First-principles data

crystal	case	method	remark	result
a Si dangling bond (backed by three C) with N in place of the Si near the interface of nitrided SiO2 on the polar faces of 4H-SiC	0.7 Å into the 4H-SiC from interface 1, the Si face, (0001), of 4H-SiC against nitrided SiO2	DFT-HSE06	one site in one model	net spin moment (charge state 0) 0.00 μB; length of the N atom's shortest bond, to C (charge state 0) 1.577 Å; intrinsic atomic orbital (IAO) charge of the N atom (charge state 0) -0.27 e
an O vacancy with added Cl near the interface of amorphous HfO2 on amorphous SiO2	2.7 Å into the amorphous HfO2 from interface 1	DFT-HSE06	one site in one model	net spin moment (charge state +1) 0.00 μB; length of the Cl atom's shortest bond, to Hf (charge state +1) 2.498 Å; intrinsic atomic orbital (IAO) charge of the Cl atom (charge state +1) -0.19 e
V_Si near the interface of HfO2/SiO2 on Si(001)	4.4 Å into the Si from interface 1, the upper (001) face of Si against SiO2, at a site bonded to 4 Si	DFT-HSE06	one site in one model	net spin moment (charge state -1) 1 μB; shortest distance across the vacancy, Si-Si (charge state -1) 2.72 Å; largest Hirshfeld spin of one atom, on Si (charge state -1) 0.48 μB
one additional W atom in an amorphous SiOₓ network with x = 1.5	charge +2, mean over cells' lowest sites	DFT-r2SCAN	the glass is a bond-switching model	net spin moment 2 μB
a Si vacancy near the interface of Hf0.5Zr0.5O2/SiO2 on Si(001)	7.2 Å into the Si from interface 1, the upper (001) face of Si against SiO2, at a site bonded to 4 Si	DFT-HSE06	one site in one model	net spin moment (charge state -2) 0.00 μB; shortest distance across the vacancy, Si-Si (charge state -2) 2.61 Å
Ga on Al's site near the interface of Al2O3 on Al0.25Ga0.75N(0001)	2.2 Å into the amorphous Al2O3 from interface 1, the Ga face, (0001), of Al0.25Ga0.75N against Al2O3, at a site bonded to 5 O	DFT-HSE06	one site in one model	net spin moment (charge state 0) 0.00 μB; length of the Ga atom's shortest bond, to O (charge state 0) 1.880 Å; intrinsic atomic orbital (IAO) charge of the Ga atom (charge state 0) 1.14 e
O vacancy near the monoclinic-ZrO2(001)/amorphous-SiO2 interface	0.5 Å into the monoclinic ZrO2 from interface 2, at a site bonded to 1 Si + 2 Zr	DFT-HSE06	one site in one model	net spin moment (charge state 0) 0.00 μB; shortest distance across the vacancy, Si-Zr (charge state 0) 2.90 Å
V_Ge near the SiO2/Si0.75Ge0.25(110) interface with Si0.75Ge0.25 coherently strained to Si	6.5 Å into the Si0.75Ge0.25 from interface 2, at a site bonded to 1 Ge + 3 Si	DFT-HSE06	one site in one model	net spin moment (charge state 0) 0.00 μB; shortest distance across the vacancy, Si-Ge (charge state 0) 2.93 Å
potassium interstitial near the heterointerface of an amorphous SiO2 film on amorphous InGaZnO4	2.0 Å into the amorphous SiO2 from interface 2, bonded to 6 O at charge +1	DFT-HSE06	one site in one model	net spin moment (charge state +1) 0.00 μB; length of the K atom's shortest bond, to O (charge state +1) 2.482 Å; intrinsic atomic orbital (IAO) charge of the K atom (charge state +1) 0.91 e
one O atom on free-standing monolayer 1H-WSe2 with one Se vacancy in the upper face	at the transition state for passing through	r2SCAN+rVV10	the highest hop lies on one face, not in the crossing	net spin moment 0.00 μB
interstitial H atom near the interface of a Si2N2O layer on Si(001)	1.0 Å into the Si from interface 1, bonded to 1 Si at charge +1, bonded to 1 Si at charge -1	DFT-HSE06	one site in one model	net spin moment (charge state +1) 0.00 μB; length of the H atom's shortest bond, to Si (charge state +1) 1.490 Å; intrinsic atomic orbital (IAO) charge of the H atom (charge state +1) -0.11 e
N substituting for O near the a-HfO2/a-InGa3Zn2O8 interface	5.5 Å into the amorphous HfO2 from interface 1, at a site bonded to 4 Hf	DFT-HSE06	one site in one model	net spin moment (charge state +1) 0.00 μB; length of the N atom's shortest bond, to O (charge state +1) 1.491 Å; intrinsic atomic orbital (IAO) charge of the N atom (charge state +1) -0.56 e
oxygen interstitial near the heterointerface of an amorphous HfO2 film on amorphous In3GaZn2O8	5.1 Å into the amorphous HfO2 from interface 1, bonded to 2 Hf + 1 O at charge 0, bonded to 3 Hf at charge -2	DFT-HSE06	one site in one model	net spin moment (charge state -1) 1 μB; length of the O atom's shortest bond, to Hf (charge state -1) 2.149 Å; intrinsic atomic orbital (IAO) charge of the O atom (charge state -1) -0.50 e; largest Hirshfeld spin of one atom, on O (charge state -1) 0.70 μB
an N vacancy with added F near the interface of Al2SiO5 on GaN(0001)	1.5 Å into the GaN from interface 1, the Ga face, (0001), of GaN against Al2SiO5	DFT-HSE06	one site in one model	net spin moment (charge state +2) 0.00 μB; length of the F atom's shortest bond, to Ga (charge state +2) 2.036 Å; intrinsic atomic orbital (IAO) charge of the F atom (charge state +2) -0.45 e
V_O + H near the GeO2/Ge(001) interface	0.4 Å into the amorphous GeO2 from interface 1	DFT-HSE06	one site in one model	net spin moment (charge state +1) 0.00 μB; length of the H atom's shortest bond, to Ge (charge state +1) 1.535 Å; intrinsic atomic orbital (IAO) charge of the H atom (charge state +1) -0.08 e
an O vacancy with added H near the interface of amorphous HfO2 on amorphous Al2O3	5.0 Å into the amorphous Al2O3 from interface 1	DFT-HSE06	one site in one model	net spin moment (charge state 0) 1 μB; length of the H atom's shortest bond, to Al (charge state 0) 1.697 Å; intrinsic atomic orbital (IAO) charge of the H atom (charge state 0) -0.25 e; largest Hirshfeld spin of one atom, on Al (charge state 0) 0.43 μB
interstitially incorporated O close to where an amorphous HfO2 film meets a single layer of MoS2	0.4 Å into the monolayer MoS2 from interface 1, bonded to 3 Hf at charge +1, bonded to 3 Hf at charge -2	HSE06+D3(BJ)	one site in one model; the defect moves or rebonds away from this site; its depth differs with its charge	net spin moment (charge state +1) 1 μB; length of the O atom's shortest bond, to Hf (charge state +1) 1.974 Å; intrinsic atomic orbital (IAO) charge of the O atom (charge state +1) -0.76 e; largest Hirshfeld spin of one atom, on O (charge state +1) 0.57 μB
B on Si's site with added H near the interface of HfO2/SiO2 on Si0.75Ge0.25(001) strained to Si	0.0 Å into the Si0.75Ge0.25 from interface 1, the upper (001) face of Si0.75Ge0.25 against SiO2	DFT-HSE06	one site in one model	net spin moment (charge state -2) 0.00 μB
interstitially incorporated H close to where an amorphous SiO2 film meets a single layer of MoS2	0.4 Å into the monolayer MoS2 from interface 2, bonded to 1 O at charge +1, bonded to 1 S at charge -1	HSE06+D3(BJ)	one site in one model	net spin moment (charge state 0) 1 μB; length of the H atom's shortest bond, to S (charge state 0) 1.375 Å; intrinsic atomic orbital (IAO) charge of the H atom (charge state 0) 0.10 e; largest Hirshfeld spin of one atom, on Mo (charge state 0) 0.69 μB
oxygen interstitial near the heterointerface of an amorphous Al2O3 film on amorphous InGaZn4O7	4.4 Å into the amorphous Al2O3 from interface 1, bonded to 3 Al at charge +2, bonded to 4 Al at charge -2	DFT-HSE06	one site in one model	net spin moment (charge state -2) 0.00 μB; length of the O atom's shortest bond, to Al (charge state -2) 1.795 Å; intrinsic atomic orbital (IAO) charge of the O atom (charge state -2) -0.87 e
an As dangling bond (backed by one As, one Ga and one In) with added SH near the interface of Al2O3 on As-terminated In0.5Ga0.5As(001)	0.9 Å into the In0.5Ga0.5As from interface 1, the upper As-terminated (001) face of In0.5Ga0.5As against Al2O3	DFT-HSE06	one site in one model; the passivant also bonds to other atoms	net spin moment (charge state 0) 0.00 μB
(V_N + 2H) defect near the interface of Si3N4 on the polar surfaces of Al0.25Ga0.75N	1.2 Å into the amorphous Si3N4 from interface 1, the metal face, (0001), of Al0.25Ga0.75N against Si3N4	DFT-HSE06	one site in one model; the defect moves or rebonds away from this site	net spin moment (charge state +3) 0.00 μB
O vacancy near the amorphous La2O3/amorphous SiO2 interface	4.0 Å into the amorphous La2O3 from interface 2, at a site bonded to 4 La	DFT-HSE06	one site in one model	net spin moment (charge state -1) 1 μB; shortest distance across the vacancy, La-La (charge state -1) 3.80 Å; largest Hirshfeld spin of one atom, on La (charge state -1) 0.34 μB
Hf on Ga's site with added H near the interface of amorphous Al2O3 on β-Ga2O3(-201)	2.3 Å into the β-Ga2O3 from interface 1	DFT-HSE06	one site in one model; its depth differs with its charge	net spin moment (charge state +2) 0.00 μB